Formula	Space group	System	experiment	Functional	Remark	Result
ordered In0.4Ga0.6As	Cm	Cd-for-In substitution (site 2 of 2), 1 of 6 replaced	-	PBEsol+D3(BJ)	doubtful: it includes the strain energy of another functional's geometry	substitution energy 0.81 eV
ordered W0.5Mo0.5Se2	P-6m2	neutral Se vacancy (next to 3 Mo), 24-atom supercell, referenced to the pure elements	-	LDA	doubtful: it includes the strain energy of another functional's geometry	formation energy 3.49 eV
InGaZnO4	R3m	-	InGaZnO4 (phase not stated): band gap 3.4 eV	PBE0	-	calculated widest gap near the Fermi level 3.687 eV; calculated gap between filled and empty levels 3.687 eV
In2ScGaAl4O12	P1	-	-	optB88-vdW	doubtful: it includes the strain energy of another functional's geometry	energy of mixing from InGaAl2O6 and InScAl2O6 in the Cm structure 11.41 meV/atom
WTe2	-	As substituting for Te in a sheet, 1 in 24	-	PBEsol	-	lattice constant a 3.477 Å; height between the outermost atoms 3.759 Å; mean distance from the doped site to its 3 nearest neighbours 2.559 Å; change in area per atom -0.648 %
(110) MnPtSb surface	F-43m	slab thickness = 6.6 Å	-	LDA	-	work function 4.67 eV
TaC	F-43m	(110) surface, 8.4 Å film	TaC (phase not stated): mean surface energy 1.29 J/m² (1373 K)	PBEsol	doubtful: it includes the strain energy of another functional's geometry	surface energy 2.58 J/m2
Suzuki-type Li6VCl8	-	neutral Cl vacancy (5-fold site), 30-atom host supercell	-	HSE06	-	calculated widest gap near the Fermi level 2.255 eV; calculated gap between filled and empty levels 1.787 eV; net spin moment of the cell 7 μB; largest spin moment on one atom 2.916 μB
(110) NaCl-type YBi surface	-	slab thickness = 8.8 Å	-	vdW-DF-cx	-	density of states within about 0.2 eV of the Fermi level 0.296 states/eV per atom
(11-20) ordered HgSe0.4Te0.6 surface	R3m	slab thickness = 9.0 Å	-	PET-OMAD-S (machine-learned potential)	-	surface energy 0.14 J/m2
ordered Sn0.125Si0.875	Pm	biaxial ε∥ = -1% in (001) ∥ {10-10}_hex of the parent lattice	-	PBEsol	-	lattice constant a 6.417 Å; lattice constant b 3.877 Å; lattice constant c 6.843 Å
KRbSn2O3	R-3m	neutral K vacancy, 28-atom cell	-	LDA	-	mean outward shift of the defect site's first shell of neighbours 0.178 Å; largest shift of a host atom 0.178 Å
(001) CrB-type ZrNi surface	-	slab thickness = 12.2 Å	-	PBEsol	doubtful: it includes the strain energy of another functional's geometry	surface energy 2.35 J/m2
(110) zinc-blende InP surface	-	slab thickness = 16.6 Å	surface energy 0.86 J/m² (single crystal, (110) face, indentation bend fracture)	PBE	doubtful: it includes the strain energy of another functional's geometry	surface energy 0.63 J/m2
NaCrSe2	R-3m	-	a = 3.729 Å (α-NaFeO2 type, hexagonal axes)	PBE	-	lattice constant a 3.775 Å; lattice constant c 20.46 Å; density 4.594 g/cm³; mean distance to the nearest neighbour 2.675 Å; shortest distance between two atoms 2.568 Å
SnO2	P-3m1	isolated sheet, 2L	-	PBE+D3(BJ)	-	mean distance to the nearest neighbour 2.120 Å; height between the outermost atoms 6.651 Å; mean spacing of the layers 4.619 Å
NbMoN2	P-6m2	W-for-Nb substitution, 1 of 8 replaced	-	r2SCAN+SOC	doubtful: it includes the strain energy of another functional's geometry	substitution energy 1.99 eV
(0001) C40 WSi2 surface	-	slab thickness = 8.9 Å	-	PBE	-	mean distance to the nearest neighbour 2.498 Å; distance between the film's outermost nuclei 6.780 Å; shortest distance between two atoms 2.437 Å
NbSi3C4	P3m1	Ta substituting for Nb, 1 in 4	-	PBEsol	-	lattice constant a 3.142 Å; lattice constant c 10.56 Å; mean distance from the doped site to its 4 nearest neighbours 2.077 Å; change in volume per atom -0.024 %
orthorhombic tridymite (SiO2)	C222_1	(110)-oriented surface, slab thickness = 13.1 Å	SiO2 (amorphous): electron affinity 0.9 eV (300 K, approximate)	PBEsol+D3(BJ)	-	electron affinity 4.91 eV
(111) NbCd3 surface	Pm-3m	slab thickness = 9.8 Å	-	r2SCAN	-	surface energy 1.41 J/m2
GaBiSb6Se4Te8	-	isolated sheet	-	PBE	doubtful: it includes the strain energy of another functional's geometry	energy of mixing from BiSb3Se2Te4 and GaSb3Se2Te4 as such sheets 2.912 meV/atom
(11-20) Na2PdC2 surface	P-3m1	slab thickness = 8.9 Å	-	PBEsol	-	electron affinity 3.15 eV
Ga2ScInO6	R3	-	-	r2SCAN0	-	calculated band gap 5.72 eV
TiNbSi4	F222	-	-	PBEsol	-	bulk modulus 169 GPa
fcc Fe	Fm-3m	-	Fe (fcc, Fm-3m): saturation moment per atom 2.5 μB (film, metastable fcc, epitaxial, high-spin, lattice constant 3.65 A)	PBE	not the ground state	net magnetic moment 1.02 μB/atom
Pd2Au3	-	(100) film, about 8 Å thick ({211} on the underlying cubic axes), with Co for the outermost Pd	-	PBEsol	-	spin polarisation near the Fermi level -66.39 %; largest spin moment on one atom 1.993 μB
Ta4C3	R3m	-	-	WC	-	density of states within about 0.4 eV of the Fermi level 0.304 states/eV per atom
InAlSTe2	-	I-for-Te substitution (6-fold site) in a sheet, doped with 12.5% iodine	-	PBEsol	doubtful	work function 5.27 eV
(11-20) AgCuAl2 surface	R3m	slab thickness = 8.6 Å	-	r2SCAN	doubtful: it includes the strain energy of another functional's geometry	surface energy 1.09 J/m2
CeHfO4	P4/mmm	-	-	PBE	-	volume 12.2 Å³/atom
(10-10) Hf3CN2 surface	P-3m1	slab thickness = 8.3 Å	-	PBE	doubtful: it includes the strain energy of another functional's geometry	surface energy 2.84 J/m2